First-principles data

* Ge-doped BAs (F-43m, 6.25% of B sites substituted, 2.3×10²¹ cm⁻³), neutral dopants in a periodic supercell, undoped r2SCAN lattice parameters, without SOC: r2SCAN meta-GGA (remark: not checked against measurements) E$_F$ − E$_{CBM}$ of the pure host at equal electron concentration with a homogeneous compensating background charge 0.442 eV
* In-Ga-Zn oxide (amorphous, 2:1:1 metal atomic ratio), Zn atom (bonded to 4 O; to 5 O without the defect; 2.46 Å from the defect) at interstitial H (charge +1; as a hydroxyl; nearest metals Zn at 2.5 Å, In at 2.5 Å, Ga at 2.7 Å, In at 2.7 Å and In at 2.9 Å): HSE06 on r²SCAN geometries (remark: such values missed their lab check; a learned potential made the glass; includes a lasting rearrangement of the glass) ⁶⁷Zn C_Q -11.9 MHz
* rutile SnO$_2$, In-Sb pair (In$_\text{Sn}$–Sb$_\text{Sn}$), charge +1, spin 1/2, about Cs symmetry, nucleus: Sn with 6 O at 2.07 to 2.08 Å, 3.7 Å from the atom with the most spin: HSE06 hybrid DFT (remark: the isotropic part lacks core polarization) a$_{iso}$(¹¹⁹Sn) 12.1 MHz, axial component b of the tin-119 hyperfine tensor (A∥ = A$_{iso}$ + 2b) -0.45 MHz
* a-InGaZnO$_4$ obtained at a quenching rate of 3 K ps⁻¹, O atom (bonded to 2 In, 1 Ga and 1 Zn at 1.83 to 2.33 Å), undefected host, quenched structure no. 6: r²SCAN with semicore states (remark: such values missed their lab check; a learned potential made the glass) nuclear quadrupole coupling constant C_Q of ¹⁷O -2.67 MHz
* charge-compensated Sc-doped tetragonal HfO$_2$ (P42/nmc) with Sc on 6.25% of cation sites and vacancies on 1.56% of O sites, +3% biaxial strain relative to the polar phase's (111) plane, lowest-energy orientation for this phase, one Hf$_{30}$Sc$_2$O$_{63}$ SQS cell: HSE06 on r²SCAN+rVV10 geometries (remark: the same calculation in r2SCAN+rVV10 missed its lab check; the tetragonal cell is distorted, and is tetragonal only on average) energy relative to the polar orthorhombic Pca2_1 film 5.6 meV per formula unit
* interstitial O at the coincidence interface of C54 TiSi2(001) with two sheets of graphene, area per solute 0.59 nm², surface cells matched 1:4, θ = 0.1°, ε$_{graphene}$ = -2.8% and -3.4%, a < b < c convention: r²SCAN+rVV10 (remark: not checked against measurements; an idealized interface, with no sites tried inside the graphene; on the faces it's nearly two separate defects; the fracture surfaces are metastable) free-surface segregation energy from an interstitial site in bulk TiSi$_2$ (negative if bound), solute on the TiSi$_2$ fracture surface -3.43 eV
* a-Al$_2$O$_3$ surface at a coverage of 7.2 OH/nm², band of the O-H stretch of OH bonded to Al and Hf (one mode per cell) at the reacting site after the step O-H* + HfCl4 → O-HfCl3* + HCl, 1.1 nm² surface cell: DFT (PBEsol) (remark: such values missed their lab check in r2SCAN+rVV10; one small patch, and a learned potential made the glass; other bonds also changed, which the equation doesn't show; the product may have lower forms) harmonic frequency 3731 1/cm
* RuO$_4$* dissociation to RuO$_3$* + O* on the Ru/Si termination of CsCl-type RuSi(110), Si-precovered at 14.4 nm⁻², supercell area of 0.97 nm²: optB88-vdW//rev-vdW-DF2 (remark: the same calculation in rev-vdW-DF2 missed its lab check on clean surfaces' barriers; the surface itself rearranges; the layer rearranges into a higher form than its reference, and a lower one may exist; it may split as it lands; the barrier may be far too high, as the top wasn't joined to the reactant; no saddle, as the path falls straight to the products; further bonds break past the saddle) energy barrier of the proposed pathway from the adsorbed reactant 0.64 eV
* amorphous SiO2 with 4.1 OH per nm², band of the torsion of OH bonded to Si (one mode per cell) at the reacting site before the step O-H* + SiMe3(NEt2) → O-SiMe2(NEt2)* + CH4, 1.5 nm² cell: r²SCAN+rVV10 (remark: such values missed their lab check in r2SCAN+rVV10; one small patch, and a learned potential made the glass; less sure, as it couples to atoms that were held) harmonic frequency 504 1/cm, harmonic wavenumber after deuteration (H → D) 365 1/cm
* monoclinic HfO$_2$, Nb-F pair (Nb$_\text{Hf}$–F$_\text{i}$), charge +1, spin 1/2, about C1 symmetry, nucleus: O with 1 F at 2.09 Å, 3 Hf at 2.18 to 2.23 Å and 1 O at 2.23 Å, with the most spin: HSE06 hybrid DFT oxygen-17 hyperfine interaction tensor eigenvalue closest to zero 51.0 MHz, intermediate-magnitude principal value of the ¹⁷O hyperfine tensor 51.3 MHz, ¹⁷O principal hyperfine coupling constant (largest in magnitude) -297 MHz, core-polarization contribution to the ¹⁷O isotropic hyperfine coupling constant 99.6 MHz
* In-Ga-Zn oxide (amorphous, 2:1:3 metal atomic ratio), In atom (bonded to 6 O at 2.14 to 2.25 Å), undefected host, quenched structure no. 5: r²SCAN with semicore states (remark: such values missed their lab check, which had only other elements; a learned potential made the glass) QCC C_Q for In-115 131 MHz
* gas-phase oxidative addition Ir(C$_2$H$_4$)(acac) + CH$_4$ → IrH(C$_2$H$_4$)(acac)(CH$_3$), acac: acetylacetonate: transition-state theory with Eckart tunneling on PBE0-D3(BJ)//ωB97X-D3(BJ) (remark: the same calculation in ωB97M-V missed its lab check on rates; in ωB97M-V at 300 °C it's limited by collisions, so only an upper bound; overstated, as the saddle lies below the reactants; may be far slower at low pressure) log₁₀ of the rate coefficient in cm³ molecule⁻¹ s⁻¹ at 100 °C in the high-pressure limit -9.2, log₁₀ of the rate coefficient in cm³ molecule⁻¹ s⁻¹ at 200 °C in the high-pressure limit -9.2, log₁₀ of the rate coefficient in cm³ molecule⁻¹ s⁻¹ at 300 °C in the high-pressure limit -9.2, log₁₀ of the rate coefficient in cm³ molecule⁻¹ s⁻¹ at 400 °C in the high-pressure limit -9.1
* amorphous In-Ga-Zn oxide (In:Ga:Zn = 10:1:1), O atom (bonded to 2 In, 1 Ga and 1 Zn; 3.11 Å from the defect) at an O vacancy holding two H (charge 0; as two H on metals; the missing O was bonded to 3 In and 1 Ga; nearest metals Ga at 1.8 Å, In at 2.3 Å, In at 2.4 Å, In at 2.5 Å and In at 3.6 Å): LAK on r²SCAN geometries (remark: such values missed their lab check; a learned potential made the glass; includes a lasting rearrangement of the glass) nuclear quadrupole coupling constant C_Q of ¹⁷O -2.85 MHz
* rock-salt AlN doped with 4.17 at.% Nd (cation basis), no applied stress, one SQS realization with cell contents Al$_{46}$Nd$_2$N$_{48}$: DFT-LDA (remark: not checked against measurements) a-axis lattice constant 4.080 Å
* monoclinic P21/c Hf$_{0.5}$Zr$_{0.5}$O$_2$ with 3.12% anion-site N doping and 1.56% of O sites vacant for charge compensation, +2% biaxial strain relative to the polar phase's (111) plane, lowest-energy orientation for this phase, one Hf$_{16}$Zr$_{16}$O$_{61}$N$_2$ SQS cell: HSE06 on r²SCAN+rVV10 geometries (remark: not checked against measurements) energy relative to the polar orthorhombic Pca2_1 film -15.0 meV per formula unit
* Si2Cl6 adsorbed on Si-terminated CoSi2(111) precovered with 5.4 CH2CHCH2 per nm², 1.12 nm² cell: r²SCAN+rVV10//rev-vdW-DF2 (remark: the same calculation in rev-vdW-DF2 missed its lab check on clean surfaces; the surface itself rearranges) adsorbate binding energy (negative = attractive) -0.63 eV, adsorption energy penalty vs. the clean surface (positive = weaker binding) -0.12 eV